DFT results

- intermetallic MnRuAl₁₂ [No. 38]: r²SCAN density 3.72 g/cm³, hydrostatic bulk modulus 107 GPa